Compound  Space group  Case  Theory  Remark  Result
VInMgCl6  P312, no. 149  -  PBEsol+DMFT  -  maximum long-time d-shell magnetic moment in the paramagnetic phase 2.852 μB; largest instantaneous d-shell magnetic moment 3.007 μB
ZrScSi  P4/nmm, no. 129  (1 0 0) face, 12.0-Å-thick slab  SOGGA  -  mean density of states in a window of roughly ±0.2 eV centred on E_F 1.007 states/eV per atom
Au3VSe4  P-43m  Sb substituting for Se, 1 in 16  HSE06 hybrid DFT  doubtful: it includes the strain energy of another functional's geometry  substitution energy E_sub 1.14 eV
ZrSiO4  I41/amd  W substituting for Si, 1 in 6  r2SCAN meta-GGA  -  net spin magnetic moment per cell 2 μB; largest on-site spin moment 1.331 μB
ZnPd3Ca2  R-3m, no. 166  Ca-site Y, site fraction 1/8  BLYP  -  mean density of states in a window of roughly ±0.4 eV centred on E_F 0.385 states/eV per atom
ordered Sn0.5GeSi1.5N4  Pm, no. 6  Ge-site Cr (site 1 of 2), site fraction 1/4  optB88-vdW  -  calculated largest spacing between adjacent energy levels near the Fermi level 0.738 eV; calculated energy gap between occupied and unoccupied states 0.738 eV
Sc8C3O  R-3m, no. 166  Sc-site Mo (next to 3 C), site fraction 1/16  r2SCAN meta-GGA  -  mean density of states in a window of roughly ±0.4 eV centred on E_F 0.607 states/eV per atom
Cu3Ag  -  (110)-cut slab, film thickness ~8 Å, {100}-oriented with respect to the parent cubic axes  HSE03  -  calculated energy gap 0.00 eV
InScO3  R3, no. 146  -  SCAN+rVV10  -  calculated largest spacing between adjacent energy levels near the Fermi level 3.529 eV; calculated energy gap between occupied and unoccupied states 3.529 eV
Ga4CoBa  Pmma, no. 51  Co-site Au, site fraction 1/4  r2SCAN meta-GGA  -  unit cell dimension a 7.773 angstrom; lattice parameter b 4.065 angstrom; lattice parameter c 7.852 angstrom; average distance from the dopant site to its 8 nearest neighbors 2.695 angstrom; volumetric strain based on volume per atom 3.004 %
AlLiP2S6  C2/c, no. 15  two-dimensional structure, 1 layer thick  r2SCAN+D3(BJ)  -  E_vac − E_VBM 6.78 eV
SnPt2Y2  P4/mbm, no. 127  -  HSE06 hybrid DFT  -  mean density of states in a window of roughly ±0.2 eV centred on E_F 0.401 states/eV per atom
PtRuCaSi2  I-4m2, no. 119  Si-site Ge, site fraction 1/10  rMS-RPBEl  -  mean density of states in a window of roughly ±0.4 eV centred on E_F 0.331 states/eV per atom
Sn4CuCo2  R-3m, no. 166  (10-11) face, 10.5-Å-thick slab  HSE03  -  mean density of states in a window of roughly ±0.2 eV centred on E_F 0.629 states/eV per atom
Ti3S5Te  P31m, no. 157  -  rev-vdW-DF2  -  mean density of states in a window of roughly ±0.4 eV centred on E_F 0.348 states/eV per atom
ordered Mg0.4Cd0.6Se0.4Te0.6  Cm, no. 8  (0 1 0) face, 4.5-Å-thick slab  r2SCAN meta-GGA  -  E_surf 0.30 J m-2